Simulation summary

## fcc-Al Σ5 [001]/(210) STGB
DFT (r2SCAN) results
closest Al-Al approach: 2.54 Å

## Σ3 (111)[1-10] symmetric tilt grain boundary in CsCl-type RhAl
DFT (r2SCAN) results
closest Al-Al approach: 2.45 Å
min. Al-Rh interatomic distance, d_min: 2.46 Å
closest Rh-Rh approach: 2.96 Å

## (431) twin boundary in θ-CuAl2
DFT (r2SCAN) results
remark: may include another fault beside the boundary
closest Al-Al approach: 2.59 Å
min. Al-Cu interatomic distance, d_min: 2.45 Å
closest Cu-Cu approach: 2.39 Å

## Σ3 (112)[1-10] symmetric tilt grain boundary in L12 Al3Sc
DFT (r2SCAN) results
closest Al-Al approach: 2.67 Å
min. Al-Sc interatomic distance, d_min: 2.76 Å
closest Sc-Sc approach: 3.05 Å

## Σ17 (334)[1-10] symmetric tilt grain boundary in CsCl-type NiAl
DFT (r2SCAN) results
closest Al-Al approach: 2.66 Å
min. Al-Ni interatomic distance, d_min: 2.28 Å
closest Ni-Ni approach: 2.36 Å